Computed values

| formula | case | theory | remark | result |
|---|---|---|---|---|
| Si0.5Ge0.5(100)-(2×1), with one H on each dimer atom | etch step (*Ge)(*GeH)(*Si)SiH + H(g) → (*GeH)(*Si)SiH2 + *Ge• (H• breaking the Si-Ge back bond, from the Si side), at a site with one Si that starts bonded to H at 1.49, Si at 2.36, Ge at 2.40 and Ge at 2.45 Å, whose 2.40 Å bond breaks, 1.22 nm² cell | r²SCAN+rVV10 | one random arrangement of the alloy | length of the new Si-H bond in the product 1.50 Å |
| amorphous SiO2 with 4.1×10¹⁴ OH/cm² | reaction Ru(C6H6)(chd) → Ru(C6H6)* + chd (Ru(C6H6)(chd) = (benzene)(1,3-cyclohexadiene)ruthenium) at a full inhibitor layer of (dimethylamino)trimethylsilane (bound by SiMe3(NMe2) + H* → SiC3H9* + C2H7N; 2.8 per nm²), less one molecule per cell,, lateral cell area: 1.45 nm² | optB88-vdW//r²SCAN+rVV10 | not checked against measurements; one patch of a glass that a learned potential made; the slab has a lower form | reaction energy (from the separated reactants to the separated products) 2.83 eV |
| a-InGaZnO4 at a low density of 5.24 g/cm³ | Zn atom (bonded to 4 O at 1.90 to 2.02 Å), defect-free, melt-quenched sample 5 | HSE06 on r²SCAN geometries | such values missed their lab check; a learned potential made the glass | quadrupole coupling C_Q of ⁶⁷Zn -18.0 MHz |
| dissociative (e,2e) ionization of gas-phase W(CF3)F5 to CF3⁺ and neutral WF5 | - | B2GP-PLYP-D3(BJ)//ωB97X-D3(BJ) | not checked against measurements | thermochemical threshold energy at 0 K 10.81 eV |